Crystal & Space group & System & Functional & Remark & Result \\
\hline
HgCuAgSiS₄ & Pc & - & r²SCAN & - & density 5.29 g/cm³; energy above competing phases 3 meV/atom; cohesive energy 3.42 eV/atom \\
RuBaO₄ & P2₁/c & - & r²SCAN & - & magnetic moment 0.0 μB per atom \\
MoTa₂Ti & Immm & - & r²SCAN & - & bulk modulus 186 GPa \\
IrLi & P6̄m2 & - & Ziman's formula (on r2SCAN's electron-phonon coupling, with PBEsol's spin-orbit correction) & - & rise of the phonon-limited resistivity with temperature at 300 K in r2SCAN, with any correction for spin-orbit coupling 0.356 % per K \\
ZnSrPF & P4/nmm & - & r²SCAN & - & bulk modulus 66 GPa \\
BaNd2ZnS5 & I4/mcm & (102) surface & r²SCAN & 4f levels left out & ionization energy 5.2 eV \\
La₂SrTe₄ & I4̄2d & - & r²SCAN & - & lattice thermal conductivity in its best direction at 300 K by the Boltzmann equation in r2SCAN 1.05 W/(m K) \\
CaSb₂Te₄(0001) & R3̄m & - & r2SCAN+rVV10 & - & ionization energy 5.3 eV \\
CuPdHf₄ & P4/mmm & - & r²SCAN & - & bulk modulus 135 GPa \\
MgSrBaP₂ & Cmc2₁ & temperature: 300, mass of: Mg, mass: 65.4 & Boltzmann equation in r2SCAN+rVV10, with Mg's mass set to 65.4 & - & mean lattice thermal conductivity at 300 K by the Boltzmann equation in r2SCAN, with one element's mass changed 2.91 W/(m K); lattice thermal conductivity in its best direction at 300 K by the Boltzmann equation in r2SCAN, with one element's mass changed 3.71 W/(m K); lattice thermal conductivity in its worst direction at 300 K by the Boltzmann equation in r2SCAN, with one element's mass changed 2.28 W/(m K); ratio of the best direction's lattice thermal conductivity to the worst's at 300 K by the Boltzmann equation in r2SCAN, with one element's mass changed 1.63; mean lattice thermal conductivity with one isotope of each element at 300 K by the Boltzmann equation in r2SCAN, with one element's mass changed 2.93 W/(m K); mean width of the phonons, as a share of their frequency, at 300 K by the Boltzmann equation in r2SCAN, with one element's mass changed 1.81 % \\
monoclinic Ga₂S₃ & Cc & - & Boltzmann equation in r2SCAN & - & share of the lattice thermal conductivity that is tunnelling between modes at 300 K by the Boltzmann equation in r2SCAN 1.17 %; ratio of the best direction's lattice thermal conductivity to the worst's at 300 K by the Boltzmann equation in r2SCAN 1.68; lattice thermal conductivity in its worst direction at 300 K by the Boltzmann equation in r2SCAN 6.42 W/(m K); mean width of the phonons, as a share of their frequency, at 300 K by the Boltzmann equation in r2SCAN 1.02 %; mean lattice thermal conductivity at 300 K by the Boltzmann equation in r2SCAN 8.00 W/(m K) \\
In₂La₄O & I4/mmm & - & r²SCAN & - & width of the hyperbolic range of photon energy 0.00 eV; chroma C* 3; lightness L* 75; redness a* 3; yellowness b* 2; least plasma energy over polarisations 1.50 eV \\
CaMg3Bi3 & R3c & - & r2SCAN, with independent particles & - & film's extinction coefficient k at 248 nm 2.51; film's refractive index n at 248 nm 1.33 \\
Mg3Te2Se & Cc & temperature: 300, mass of: Mg, mass: 112.4 & Boltzmann equation in r2SCAN+rVV10, with Mg's mass set to 112.4 & - & mean lattice thermal conductivity at 300 K by the Boltzmann equation in r2SCAN, with one element's mass changed 5.81 W/(m K); lattice thermal conductivity in its best direction at 300 K by the Boltzmann equation in r2SCAN, with one element's mass changed 6.17 W/(m K); lattice thermal conductivity in its worst direction at 300 K by the Boltzmann equation in r2SCAN, with one element's mass changed 5.45 W/(m K); ratio of the best direction's lattice thermal conductivity to the worst's at 300 K by the Boltzmann equation in r2SCAN, with one element's mass changed 1.13; mean lattice thermal conductivity with one isotope of each element at 300 K by the Boltzmann equation in r2SCAN, with one element's mass changed 5.96 W/(m K); mean width of the phonons, as a share of their frequency, at 300 K by the Boltzmann equation in r2SCAN, with one element's mass changed 1.24 % \\
Pd₁₂HfLa₃ & Im3̄m & spin-orbit: if heavy & the Boltzmann equation for a metal (on r2SCAN's electron-phonon coupling, with PBEsol's spin-orbit correction) & - & phonon-limited resistivity at 300 K 11.20 μΩ cm; phonon-limited resistivity at 300 K along the best direction in r2SCAN, with any correction for spin-orbit coupling 11.20 μΩ cm; ratio of the highest to the lowest resistivity by direction in r2SCAN, with any correction for spin-orbit coupling 1.00; mean free path of electrons at 300 K in r2SCAN, with any correction for spin-orbit coupling 25.6 nm; Drude lifetime of the electrons at 300 K in r2SCAN, with any correction for spin-orbit coupling 35.3 fs; resistivity at 300 K of a square wire 8 nm wide in r2SCAN, with any correction for spin-orbit coupling 25.8 μΩ cm \\
AlScGe & Cmcm & - & r²SCAN & - & volume 18 Å³ per atom \\